{"formula": "MgZnPbSnS4", "sg": "P2/m, monoclinic", "xc": "DFT-r2SCAN", "volume [Å³ per atom]": 21.2}
{"formula": "ordered BiSI0.5Cl0.5", "sg": "Pm, monoclinic", "xc": "PET-OMat-S+D3(BJ) (machine-learned potential)", "highest zone-centre vibration of the computed cell [cm⁻¹]": 254.3, "energy of mixing from BiSCl and BiSI in the P3m1 structure [meV/atom]": 4.015}
{"formula": "MoCuZn", "sg": "P4mm, tetragonal", "xc": "PET-OMAD-S (machine-learned potential)", "remark": "without LO-TO splitting", "top optical phonon [cm⁻¹]": 242}
{"formula": "Lu2PdAg", "sg": "P4/mmm, tetragonal", "case": "+1.5% uniaxial strain along [110]", "xc": "WC", "remark": "doubtful", "density of states within about 0.2 eV of the Fermi level [states/eV per atom]": 0.570, "mean Fermi velocity [10⁵ m/s]": 6.531}
{"formula": "In2BNP2", "sg": "Cm, monoclinic", "xc": "DFT-PBEsol", "bulk modulus [GPa]": 105}
{"formula": "Mn2CoGa", "sg": "F-43m, cubic", "xc": "SevenNet-l3i5 (machine-learned potential)", "volume [Å³ per atom]": 12.5}
{"formula": "ordered CdS0.5Se0.25Te0.25", "sg": "C2/m, monoclinic", "xc": "optPBE-vdW", "energy of formation [eV per atom]": -0.49}
{"formula": "TaMoW6", "sg": "Cmmm, orthorhombic", "xc": "PBEsol+DMFT", "largest lasting moment of a d shell in the paramagnet [μB]": 0.076, "largest instantaneous moment of a d shell [μB]": 1.718, "mass enhancement of the quasiparticles": 1.010}
{"formula": "Ga2Se2Te", "sg": "R-3m, rhombohedral", "case": "+1% biaxial strain in the (0001) plane", "xc": "DFT (LDA)", "density of states within about 0.2 eV of the Fermi level [states/eV per atom]": 0.320, "energy relative to the unstrained cell [meV/atom]": 1.707, "mean in-plane stress, positive in tension [GPa]": 1.228}
{"formula": "LiScNiSi", "sg": "F-43m, cubic", "case": "+2.4% biaxial strain in the (001) plane, other dimensions held", "xc": "DFT-HSE06", "mean distance to the nearest neighbour [Å]": 2.612, "shortest distance from Si to its first shell of neighbours [Å]": 2.612, "longest distance from Si to its first shell of neighbours [Å]": 2.612}
{"formula": "ordered In0.5Al0.5S", "sg": "I4/mcm, tetragonal", "xc": "DFT-PBEsol", "volume [Å³ per atom]": 22.1}
{"formula": "Mg2PtO4", "sg": "Cmmm", "xc": "DFT-PBEsol", "hole mass (harmonic mean over directions) [m_e]": 1.602, "shear modulus (Hill average) [GPa]": 68.10, "Young's modulus (Hill average) [GPa]": 171.0, "Poisson's ratio (Hill average)": 0.255, "longitudinal speed of sound in a polycrystal [km/s]": 5.604}
{"formula": "CaTiPt2In", "sg": "I-4m2, tetragonal", "xc": "DFT-r2SCAN", "density of states within about 0.2 eV of the Fermi level [states/eV per atom]": 0.878}
{"formula": "stannite Cu2HgGeS4", "xc": "vdW-DF3-opt1", "energy of formation [eV per atom]": -0.38}
{"formula": "BeZn3TeS3", "sg": "R3m, rhombohedral", "xc": "GAM", "energy of formation [eV per atom]": -0.44}
{"formula": "Rb2YH5", "sg": "I4mm, tetragonal", "xc": "WC", "remark": "without LO-TO splitting", "top optical phonon [cm⁻¹]": 1331}
{"formula": "Ir4Cu3", "sg": "R3, rhombohedral", "xc": "DFT-PBEsol", "density of states within about 0.2 eV of the Fermi level [states/eV per atom]": 0.966, "shear modulus (Hill average) [GPa]": 113.8, "Young's modulus (Hill average) [GPa]": 300.6, "elastic constant C11 [GPa]": 474.9, "elastic constant C12 [GPa]": 205.5, "elastic constant C13 [GPa]": 179.0}
{"formula": "HgBe4SSe4", "sg": "R3m, rhombohedral", "xc": "r²SCAN+rVV10", "hole mass (harmonic mean over directions) [m_e]": 0.497}
{"formula": "V3Ir5", "sg": "Amm2", "xc": "DFT-HSE06", "lowest optical phonon at the zone centre (negative if imaginary) [cm⁻¹]": 91.19}
{"formula": "C15 TaV2", "sg": "Fd-3m", "xc": "DFT-HSE06", "density of states within about 0.4 eV of the Fermi level [states/eV per atom]": 1.151}
{"formula": "MgScTi2N", "sg": "P4/mmm, tetragonal", "xc": "DFT-HSE06", "calculated band gap [eV]": 0.00}
{"formula": "Y2Pt6B", "sg": "Fm-3m", "xc": "DFT-r2SCAN", "density of states within about 0.2 eV of the Fermi level [states/eV per atom]": 0.623}
{"formula": "TiAl3-type NbGa3", "case": "+1.6% uniaxial strain along [001]", "xc": "BEEF-vdW", "remark": "doubtful", "Drude plasma energy (mean over directions) [eV]": 2.222, "Drude plasma energy (along c) [eV]": 2.366}
{"formula": "CsLiSnBr4Cl2", "sg": "C2, monoclinic", "case": "-3% biaxial strain in the (001) plane, other dimensions held", "xc": "DFT-PBEsol", "energy relative to the unstrained cell [meV/atom]": 6.351, "mean in-plane stress, positive in tension [GPa]": -1.056}